First-principles data

Within r2SCAN+D3(BJ)-ATM+SOC, the (110) surface of HfZr2Cu (space group P4/mmm) (8.9 Å film) is found to have a density of states within about 0.2 eV of the Fermi level of 1.188 states/eV per atom. Within rMS-RPBEl, Sc₄AsSeS₂ (space group #65) (remark: doubtful: it includes the strain energy of another functional's geometry) is found to have an energy of mixing from Sc4AsSe3 and Sc4AsS3 in the Cmmm structure of 8.787 meV/atom. The (100) surface of GaIn₂As₂Sb (space group #119) (film 6.4 angstroms in thickness) was studied in r2SCAN+rVV10+SOC (remark: doubtful: it includes the strain energy of another functional's geometry), where its surface energy equals 0.7 J/m2. Within DFT (LDA), neutral Al on the Cr site in Al₂CuCr (space group #123) (calculated in a cell of 32 atoms) is found to have a density of states within about 0.4 eV of the Fermi level of 0.540 states/eV per atom, a spin polarisation near the Fermi level of 2.10 %, a net spin moment of the cell of 13.44 μB and a largest spin moment on one atom of 2.293 μB. Within SG4, Sb substituting for Te in Hg₃Se₂Te (space group #9) (sublattice concentration 1/6) (remark: doubtful: it includes the strain energy of another functional's geometry) is found to have a substitution energy of 1.0 eV. Within DFT-r2SCAN, the (10-11) surface of geikielite (MgTiO3) (space group R-3) (12.5 Å film) is found to have a calculated smallest direct gap of 3.855 eV. As measured, bulk MgTiO3 (R-3) has a band gap of 3.7 eV (298 K). Within HSEsol+SOC, the (110) surface of Ba2LaAu (space group P4mm) (13.8 Å film) is found to have a density of states within about 0.2 eV of the Fermi level of 1.058 states/eV per atom. Within DFT-HSE06, a neutral vacancy on the H sublattice in SrHOI (space group #186) (32-atom simulation cell, with respect to the elemental phases) is found to have a defect formation energy of 2.9 eV. Within DFT-PBEsol, I substituting for S (site 1 of 2) in Y₄CS₃ (space group #139) (sublattice concentration 1/12) is found to have a density of states within about 0.4 eV of the Fermi level of 0.315 states/eV per atom. Within DFT-HSE06, the (100) surface of CaC2-type BaO₂ (film 3.8 angstroms in thickness) is found to have a calculated smallest direct gap of 3.951 eV. Within PET-OMat-S (machine-learned potential), BaLa2Co (space group P-3m1) is found to have an elastic constant C44 of 10.23 GPa, a Poisson's ratio (Hill average) of 0.279, a longitudinal speed of sound in a polycrystal of 2.463 km/s, a transverse speed of sound in a polycrystal of 1.363 km/s and an elastic Debye temperature of 135.1 K. Within HISS, the (110) surface of Mn₂WSi (space group #225) (film 8.1 angstroms in thickness) (remark: doubtful) is found to have a work function of 4.8 eV. Li substituting for Mg in Pd₃La₂MgAs₄ (space group #115) (sublattice concentration 1/4) was studied in DFT-PBEsol, where its substitution energy equals -0.4 eV. SnCa₃Se₄ (space group #221) was studied in vdW-DF3-opt2 (remark: doubtful), where its energy of mixing from SnSe and CaSe in the Fm-3m structure equals 0.788 meV/atom. TcF₂Cl₂ (space group #65) was studied in optB88-vdW, where its density of states within about 0.4 eV of the Fermi level equals 0.943 states/eV per atom. VMgO₃ (space group #63) was studied in DD-r2SCANH, where its calculated gap between filled and empty levels equals 5.532 eV and its largest spin moment on one atom equals 1.041 μB.